Simulation summary

Pt self-adatom on Pt(100) / transition-state theory on RPBE with r2SCAN+rVV10's prefactor (remark: the same calculation in r2SCAN+rVV10 missed its lab check on barriers) / rate per path of hopping in the easiest direction (25 °C): 0.00016 s⁻¹ / rate per path of hopping in the easiest direction (100 °C): 0.28 s⁻¹ / rate per path of hopping in the easiest direction (250 °C): 1400 s⁻¹ / rate per path of hopping in the easiest direction (400 °C): 150000 s⁻¹
OH-terminated amorphous Al2O3 (7.2 OH nm⁻²), O atom (in CHO2; bonded to C, and to Al of the surface) of reacted HCOOH (split into CHO2 (on Al) and H (on O)), at a coverage of 0.90/nm² / r2SCAN on r2SCAN+rVV10 geometries (remark: one small patch, and a learned potential made the glass; the surface is metastable, as it has a lower form; other products may be lower) / Bader charge of O (ground state): -1.34 e / Bader charge of O (with the core hole, counting its charge): -0.75 e / adsorbate's gain of Bader electrons with the core hole (which overstates the charge transfer): 0.12
reaction Rh(cod)(Cp)* → Rh(cod)* + (Cp)* on Rh(111) precovered with 10.2 H per nm², 1.57 nm² cell, cod: 1,5-cyclooctadiene / optB88-vdW//rev-vdW-DF2 (remark: the same calculation in rev-vdW-DF2 missed its lab check on clean surfaces' barriers; any barrier to entering the layer is left out; the saddle is mainly another motion than the bond's breaking) / energy of the transition state relative to the gas-phase reactant: -0.64 eV
a-InGaZnO4 cooled at a rate of 270 × 10¹² K/s, O atom (bonded to 2 In, 1 Ga and 1 Zn; 3.82 Å from the defect) at interstitial H (charge -1; as a hydroxyl; nearest metals Ga at 2.5 Å, Ga at 2.6 Å, Zn at 2.6 Å, In at 2.7 Å and Ga at 2.8 Å) / r2SCAN (remark: such values missed their lab check; a learned potential made the glass; it may ionize in a larger cell; metals trap two of the electrons, and in HSE06 such forms are almost never as stable as charge +1; includes a lasting rearrangement of the glass) / quadrupole coupling C_Q of ¹⁷O: -2.41 MHz / field-gradient asymmetry η: 0.51
reaction MoOS2(g) → MoS2(g) + O(g) / B2GP-PLYP-D3(BJ)//ωB97X-D3(BJ) (remark: not checked against measurements; spin-contaminated) / bond dissociation energy at 0 K: 6.26 eV
reaction Ru(C6H6)(chd)* + O* → Ru(chd)* + cyclo[CH(O)CHCHCHCHCH]* on Ru(0001), chd: 1,3-cyclohexadiene / harmonic transition-state theory on optB88-vdW//rev-vdW-DF2 (remark: the same calculation in rev-vdW-DF2 missed its lab check on barriers; the path may rise further; only an estimate, as no saddle converged) / log10 of the forward rate constant in s⁻¹ (200 °C, per site at unit coverages): 0.7 / log10 of the forward rate constant in s⁻¹ (300 °C, per site at unit coverages): 2.7 / log10 of the forward rate constant in s⁻¹ (400 °C, per site at unit coverages): 4.2 / log10 of the backward rate constant in s⁻¹ (300 °C, per site at unit coverages): -7.0
Bi adatom on free-standing phosphorene / rev-vdW-DF2 (remark: not checked against measurements) / formation energy when neutral (from solid Bi): 1.74 eV
2×1-reconstructed Si(100) with both atoms of each dimer terminated by one H apiece, reaction Si-H* + SnCl4 → Si-SnCl3* + HCl, 1.18 nm² supercell / r2SCAN+rVV10 / length of the new Sn-Si bond in the product: 2.58 Å
amorphous In-Zn oxide (In:Zn = 2:1), O atom (bonded to 2 In and 2 Zn; 1.88 Å from the defect) at an O vacancy (charge +2; the missing O was bonded to 3 In and 1 Zn; nearest metals Zn at 1.9 Å, In at 2.1 Å, In at 2.4 Å, In at 2.9 Å and In at 3.3 Å) / HSE06 on r2SCAN geometries (remark: such values missed their lab check; a learned potential made the glass; includes a lasting rearrangement of the glass) / quadrupole coupling C_Q of ¹⁷O: 3.70 MHz
bare tungsten(110), reaction HfI4 → HfI3* + I* at a full inhibitor layer of acetylacetone (enol) (bound by Hacac → C5H7O2* + ½ H2; 2.7 per nm²), less one molecule per cell,, 1.48 nm² supercell / r2SCAN+rVV10 / Bader charge of the reacting Hf atom at the transition state: 1.96 e / Bader charge of the reacting I atom at the transition state: -0.37 e
α-cristobalite SiO2(101) with 4.9 single silanols per nm², etch step (*O)3Si(CH3) + HF(g) → (*O)3SiF + CH4(g) (HF replacing CH3), 1.63 nm² cell / HSE06-D3(BJ)//r2SCAN+rVV10 (remark: r2SCAN+rVV10 missed its lab check on barriers) / activation barrier (from the adsorbed state): 2.23 eV / transition-state energy (relative to the separated reactants): 1.65 eV / reverse barrier (from the adsorbed products): 3.02 eV
Cs (single atom) / free-standing 1L h-BN with one V_B / rev-vdW-DF2 on r2SCAN+rVV10 geometries (remark: not checked against measurements) / barrier to pass through the sheet from where it lands: 7.62 eV
F⁺ fragment ion production via e⁻ + PdF2 → PdF + F⁺ + 2e⁻ in the gas phase / r2SCAN-D4//ωB97X-D3(BJ) (remark: not checked against measurements; a ground state's spin is unsure) / thermochemical threshold energy at 0 K: 21.02 eV
2×1-reconstructed clean Si(001), reaction PH3(g) → PH2* + H* (dissociative adsorption; PH2 goes to the Si atom and H to the Ge atom) at the two atoms of one dimer (bare Si and bare Ge), 2.36 nm² surface cell / transition-state theory on r2SCAN+rVV10 (remark: this method missed its lab check on barriers) / log10 of the rate of crossing the barrier in s⁻¹ (from the gas at 1 Torr, per free site, 600 °C): 4.8 / log10 of the rate of crossing the barrier in s⁻¹ (from the gas at 1 Torr, per free site, 800 °C): 4.4 / log10 of the rate of crossing the barrier in s⁻¹ (from the gas at 1 Torr, per free site, 1000 °C): 4.1 / log10 of the rate constant of crossing the barrier in s⁻¹ (from the adsorbed state, 400 °C): 6.6 / log10 of the rate constant of crossing the barrier in s⁻¹ (from the adsorbed state, 600 °C): 8.0 / log10 of the rate constant of crossing the barrier in s⁻¹ (from the adsorbed state, 800 °C): 8.9
half-Heusler LiInSn [F-43m], r2SCAN structure / r2SCAN + SOC (remark: its Fermi surface is small, so slight doping could change this greatly) / ballistic conductance per area (across the (001) plane): 0.0384 ×10¹⁵ S/m² / ballistic conductance per area (across the (110) plane): 0.0390 ×10¹⁵ S/m² / ballistic conductance per area (across the (111) plane): 0.0383 ×10¹⁵ S/m²
gaseous IrO⁺, quintet, cation of: iridium monoxide / B2GP-PLYP-D3(BJ)//ωB97X-D3(BJ) (remark: the triplet is spin-contaminated, so the true gap may differ much) / electronic energy of the triplet relative to the quintet: 0.33 eV
CHC(CF3)O/Cu(111) / rev-vdW-DF2 / shortest bond from adsorbate C to surface Cu: 2.02 Å / shortest bond from adsorbate O to surface Cu: 1.97 Å / C-H bond length within the adsorbate: 1.10 Å / longest C-C bond length within the adsorbate: 1.54 Å / C-O bond length within the adsorbate: 1.28 Å / C-F bond length within the adsorbate: 1.35 Å
aqueous cleavage of the Si-O bond of SiF-O at a corner of the cage Si4O6, whose other corners bear H (a cluster model of SiO2) by HF, 3 extra explicit H2O, [etchant] = 1 M, associative pathway / ωB97M-V/SMD//B3LYP-D4 (remark: this method missed its lab check) / electronic energy of the reactant complex relative to the separated reactants: -23.9 kJ/mol / electronic energy of the first transition state relative to the separated reactants (Si-F forms and H transfer): -10.6 kJ/mol / electronic energy of the intermediate relative to the separated reactants (adduct): -52.2 kJ/mol / electronic energy of the second transition state relative to the separated reactants (Si-O breaks and H transfer): -40.6 kJ/mol / electronic energy of the product complex relative to the separated reactants: -104.3 kJ/mol
polar orthorhombic (Pca21) Hf0.5Zr0.5O2 with La on 6.25% of the cation sites and compensating vacancies on 1.56% of the O sites, film orientation (111), +3% biaxial strain, single quasi-random Hf15Zr15La2O63 supercell, lowest unconstrained path located for switching 32 formula units / PBEsol (remark: not checked against measurements) / switching barrier: 27.1 meV per formula unit
amorphous oxide with a metal composition of In:Ga:Zn = 1:3:2, O atom (neighbours Ga at 1.82 Å (which has 3 O), In at 2.08 Å (5 O), In at 2.14 Å (6 O); 3.2 Å from the defect) at an O vacancy holding one H (charge 0; as H on metal; the missing O was bonded to 1 In, 1 Ga and 1 Zn; nearest metals Zn at 1.8 Å, Ga at 1.8 Å, In at 2.5 Å, Ga at 3.1 Å and Zn at 3.2 Å) / HSE06 on r2SCAN geometries (remark: not checked against measurements; a learned potential made the glass; this form is never the stable one in HSE06) / isotropic ¹⁷O hyperfine coupling: -47.1 MHz / principal ¹⁷O hyperfine value (smallest in size): -37.8 MHz / principal ¹⁷O hyperfine value (middle in size): -38.2 MHz / principal ¹⁷O hyperfine value (largest in size): -65.3 MHz
Σ3 (112)[1-10] symmetric tilt CSL boundary in CsCl-type NiAl with Ni substituted by W, A = 0.80 nm² per solute / RPBE (remark: not checked against measurements) / Rice-Wang change in the work of separation per solute atom (negative if embrittling) (solute at its most stable site on either fracture surface): 0.17 eV
aqueous Sn-O scission with Cl⁻ as the etching species (Sn(OH)3-OSn(OH)3 cluster for SnO2), microsolvated by 3 extra waters, 1 mol/L etchant, metal binds the entering ligand first / ωB97M-V/SMD//B3LYP-D4 (remark: this method missed its lab check; the change with temperature is unreliable; the metal has fewer neighbors than in many solids, so may react far more easily than its film; the metal may hold too few waters; ωB97M-V's barriers on metals are below measured ones; forms with a further bridge, which can be much lower, were left out) / Gibbs energy barrier at 80 °C (largest rise from the reactants or any minimum reached first): 47.2 kJ/mol / log10 of the Eyring rate per bond in s⁻¹ (80 °C, 1 mol/L of etchant): 5.9
MoO2Br2 adsorbed on Si-terminated Mo3Si(110) / optB88-vdW//rev-vdW-DF2 (remark: the same calculation in rev-vdW-DF2 missed its lab check) / adsorption energy (negative if bound): -3.34 eV / formation energy (against Mo(s), HBr(g), H2O(g) and H2(g)): -4.32 eV
freestanding Hf0.5Zr0.5O2 membrane with (011) faces and 6 cation layers, derived from the polar oIII polymorph (Pca2_1), polar axis [001], Hf planes alternating with Zr planes, 1×2 cell, 1 × (O²⁻ adsorbed on the + face, O²⁻ removed from the − face) per 75 Å² cell / HSE06 on r2SCAN+rVV10 geometries (remark: not checked against measurements; the k-mesh can miss a band edge) / electron affinity (from the bulk band edge, polarization's positive face): 1.40 eV / electron affinity (from the bulk band edge, polarization's negative face): 1.08 eV
ScF3(100) at its fivefold site, reaction Sc(OCH3)3* → Sc vacancy + Sc(OCH3)3(g) at a top Sc atom (originally bonded to 5 F), 1.62 nm² cell / r2SCAN+rVV10 (remark: not checked against measurements; a state may be metastable; the vacancy's form may be peculiar to r2SCAN+rVV10) / desorption energy of the etch product: 5.40 eV
3C-SiC (space group F-43m) doped with 3.0×10²¹ cm⁻³ As occupying 6.25% of the Si sites, periodic neutral impurities, r2SCAN lattice of the undoped host / r2SCAN (remark: the same calculation in HSE06 missed its lab check) / change from spin-orbit coupling in the optical effective mass (undoped host with as many electrons in rigid bands): 0.0 %
O⁻ + WOF⁺ ion-pair channel of gas-phase WO2F under electron impact / CCSD(T)//ωB97X-D3(BJ) (remark: not checked against measurements; some of this molecule's thresholds have a large triples correction) / thermochemical threshold energy at 0 K: 14.54 eV
a free-standing (010) film of 6 cation layers cut from polar orthorhombic (Pca21) HfO2, polar axis c, with 4 H2O taken up on each face per 26 Å² cell / r2SCAN+rVV10 (remark: not checked against measurements) / polar displacement in the film's middle as a share of the bulk's (along the bulk's direction): 106 % / polar displacement of the cations relative to the anions in the film's middle (in-plane magnitude): 0.306 Å / polar displacement of the cations relative to the anions in the film's middle (out-of-plane magnitude): 0.000 Å
MoSi2, (210) surface, C11b structure, unreconstructed, vicinal to (110) / r2SCAN+rVV10 on rescaled PBEsol geometries (remark: not checked against measurements) / surface energy: 2.83 J/m2
diffusion of boron along the Σ3 (112)[1-10] symmetrical tilt grain boundary in body-centered cubic molybdenum / PBEsol (remark: the same calculation in r2SCAN missed its lab check) / activation energy including any defect formation (along [1-10]): 1.80 eV / activation energy including any defect formation (along [11-1]): 1.81 eV / activation energy in the easiest direction minus the bulk's: 0.57 eV / activation energy in the easiest direction minus the bulk's, plus the segregation energy: -0.73 eV
4H-SiC(0001):H, reaction Al(CH3)3(g) + H* → Al(CH3)2* + CH4(g) (exchange with a surface group; the two bonds swap partners) at a surface Si atom, 0.98 nm² surface cell / HSE06-D3(BJ)//r2SCAN+rVV10 (remark: not checked against measurements) / adsorption energy before reaction (negative if bound): -0.53 eV / reaction energy (from the separated reactants to the separated products): -0.50 eV / reaction energy (from the separated reactants to the adsorbed products, before desorption): -0.66 eV / desorption energy of the gaseous product: 0.16 eV
non-crystalline Si3N4 with 4.3 surface NH2 and 4.3 surface NH per square nanometer, reaction C5H9O2* + H* → tBuCOOH at a full inhibitor layer of pivalic acid (bound by tBuCOOH + NH2* → C5H9O2* + NH3; 3.4 per nm²), 1.16 nm² supercell / transition-state theory on ωB97M-V//r2SCAN+rVV10 (remark: r2SCAN+rVV10 missed its lab check on layers' densities and losses; a higher saddle may lie on the way; its edge-sharing tetrahedra may be unusually reactive; one patch of a glass that a learned potential made; the slab has a lower form) / Arrhenius activation energy of the forward reaction (250 °C): 3.14 eV / log10 of the rate constant of the forward reaction in s⁻¹ (250 °C): -16.7 / log10 of the reverse rate constant in s⁻¹ (250 °C): 0.1